Calculations on CuRhF6 [R-3] (at 600 K) with DFT (r2SCAN) yield an a-axis lattice thermal conductivity of 4.4 W/m·K, a κ$_{lat}$ (b axis) of 4.4 W/m·K and a c-axis phonon thermal conductivity k$_{ph}$ of 6.5 W/m·K.

With DFT (r2SCAN), we obtain for tetragonal Sr$_2$GaNbO$_6$ [I4/m] (temperature: 300 K) an a-axis lattice thermal conductivity of 3.1 W/m·K, a κ$_{lat}$ (b axis) of 3.1 W/m·K and a c-axis phonon thermal conductivity k$_{ph}$ of 3.9 W/m·K.

Calculations on alpha-EuB$_2$O$_4$ (temperature: 300 K) with DFT (r2SCAN) yield a lattice thermal conductivity of 5.3 W/m·K, a lattice thermal conductivity κ$_l$ in the absence of isotopic disorder of 5.6 W/m·K, a polycrystalline lattice thermal conductivity (100 nm grain size) of 4.5 W/m·K, a phonon thermal diffusivity D$_{ph}$ of 2.6 mm²/s and a heat-capacity-weighted anharmonic phonon linewidth as a percentage of frequency of 2.7.

Calculations on orthorhombic SrCa(CO$_3$)$_2$ [Pmc2$_1$] (temperature: 300 K) with DFT (r2SCAN) yield a lattice thermal conductivity of 1.8 W/m·K, a lattice thermal conductivity κ$_l$ in the absence of isotopic disorder of 1.8 W/m·K, a polycrystalline lattice thermal conductivity (100 nm grain size) of 1.6 W/m·K, a phonon thermal diffusivity D$_{ph}$ of 0.81 mm²/s and a heat-capacity-weighted anharmonic phonon linewidth as a percentage of frequency of 3.3.